Formula & Symmetry & System & Functional & Remark & Result \\
\hline
monoclinic ZrO2 & P21/c & Sc on Zr's site next to Ta on Zr's site, charge -1, spin 1/2, about C1 symmetry, nucleus: Zr with 7 O at 2.06 to 2.26 Å, 3.47 Å from the atom with the most spin & DD-PBE0 on HSE06 geometries & - & local spin population from Voronoi analysis 0.015 electrons \\
hexagonal La2O3 & P-3m1 & Hf on La's site next to interstitial O, charge +2, spin 1/2, about C1 symmetry, nucleus: La with 8 O at 2.34 to 3.14 Å, 4.88 Å from the atom with the most spin & PBEsol on HSE06 geometries & - & local spin population from Voronoi analysis 0.004 electrons \\
4H-silicon carbide & P6$_{3}$mc & O at the C position adjacent to Ti at the Si position, 4H polytype, charge -1, spin 1/2, on the hexagonal site of C and the quasi-cubic site of Si, about Cs symmetry, nucleus: Si with 4 C at 1.84 to 1.89 Å, 3.32 Å from the atom with the most spin, mean of 2 alike & r²SCAN on HSE06 geometries & - & local spin population from Voronoi analysis 0.009 electrons \\
HfZrO4 & Pc & Sr on Hf's site next to W on Hf's site, polar orthorhombic phase, Hf and Zr in alternate (001) planes, charge -2, spin 1, about C1 symmetry, nucleus: Hf with 7 O at 2.04 to 2.25 Å, 3.49 Å from the atom with the most spin & hybrid DFT (HSE06) & - & local spin population from Voronoi analysis 0.003 electrons; d contribution to the site's PAW-sphere spin magnetisation 0.002 electrons \\
ZB gallium arsenide & - & N at the As position adjacent to Sn at the Ga position, charge 0, spin 1/2, about C3v symmetry, nucleus: Ga with 4 As at 2.46 Å, 10.39 Å from the atom with the most spin, mean of 3 alike & PBEsol on HSE06 geometries & a mean over unlike nuclei or directions & local spin population from Voronoi analysis 0.008 electrons \\
monoclinic hafnium oxide & P2$_{1}$/c & Nb at the Hf position adjacent to Sn at the Hf position, charge -2, spin 1/2, about C1 symmetry, nucleus: Hf with 7 O at 2.05 to 2.23 Å, 3.39 Å from the atom with the most spin & DD-PBE0 on HSE06 geometries & - & local spin population from Voronoi analysis 0.006 electrons \\
quartz (silica) & P3$_{2}$21 & Tc at the Si position, charge 0, spin 1/2, about C2 symmetry, nucleus: Si with 4 O at 1.60 to 1.62 Å, 3.16 Å from the atom with the most spin, mean of 2 alike & hybrid DFT (HSE06) & the ground state is unsure & local spin population from Voronoi analysis 0.004 electrons; p-orbital spin population in the atom's PAW sphere 0.001 electrons; d contribution to the site's PAW-sphere spin magnetisation 0.002 electrons \\
C & Fd-3m & S on C's site next to interstitial C, charge +1, spin 1/2, about C1 symmetry, nucleus: C with 3 C at 1.33 to 1.47 Å and 1 S at 1.73 Å, part of the defect, 1.33 Å from the atom with the most spin & r²SCAN on HSE06 geometries & - & local spin population from Voronoi analysis -0.002 electrons \\